DFT results

| Crystal | Space group | System | Functional | Remark | net magnetization [μ_B/atom] | lab value |
|---|---|---|---|---|---|---|
| Fe5Ni6Al | Immm | - | r²SCAN | - | 1.4 | - |
| CuMoF6 | R-3 | - | N12 | - | 0.1 | - |
| Gd2CN2O2 | P-3m1 | - | TASK | - | 2.0 | - |
| CrPt6Sb | P4/mmm | - | DFT-LDA | - | 0.4 | - |
| L12 trinickel aluminide | - | - | HSE12s | - | 0.3 | saturation moment per atom = 0.0575 μB (L12) |
| CrBiO3 | Pm-3m | - | PBEsol+SOC | - | 0.0 | CrBiO3 (C2/c): saturation moment per atom = 0.01 μB (in a saturating field, approximate weak net moment of antiferromagnet, below 120 K) |
| IrSi4O10 | P4/ncc | at the lattice parameters of CoSi4O10 | BEEF-vdW | - | 0.2 | - |
| FeIr2Al4 | I4/mmm | at the lattice parameters of FeCo2Al4 | r2SCAN-L | - | 0.0 | - |
| Hf2CrMn | Fm-3m | -1% uniaxial strain along [111] | DFT-LDA | - | 0.5 | - |
| LiMgFeO3 | Imm2 | -1.5% uniaxial strain parallel to [001] | r²SCAN | - | 0.0 | - |
| MgFePd6 | P4/mmm | +2% biaxial strain in the (001) plane | GGA-PBEsol | - | 0.5 | - |
| RaMnTeO6 | P312 | P = 6 GPa | HSE | - | 0.3 | - |
| CuMnO2 | P-1 | +2% uniaxial strain along [100] | mBJ | - | 0.0 | - |
| NiCu | Pm-3m | at the lattice parameters of IrCu | MS-B86bl | - | 0.2 | - |
| SnV2S6 | C2/m | ferromagnetic (010) sheets with alternating magnetization | HSE06+D3(BJ) | - | 0.0 | - |
| MnC18N5H16O4 | P-1 | +1.5% uniaxial strain along [001] | r2SCAN+rVV10 | - | 0.1 | - |
| Mn2RuSn | F-43m | AFM ↑↓↑↓ | GGA-PBEsol | - | 0.0 | - |
| NbCo2Sn | Fm-3m | - | HSE | - | 0.7 | saturation moment per atom = 0.172 μB |
| TaTiCo2 | Pmmm | Pmmm order | SOGGA | - | 0.5 | - |
| MnCo7 | Fm-3m | - | WC | - | 1.4 | - |
| Zr4FeN2 | Cmcm | ferromagnetic (001) sheets with alternating magnetization | GGA-PBEsol | - | 0.0 | - |
| MnFeRhGe | F-43m | ε_biax = -2.4% in the (111) plane | HSE | doubtful: the cells may be in different spin or electronic states, so their differences needn't come from the stated change | 1.6 | - |
| Co6Al | R-3 | - | GGA-PBEsol | - | 1.4 | - |
| MgCoAgIn | P-42m | - | SCAN+rVV10 | - | 0.4 | - |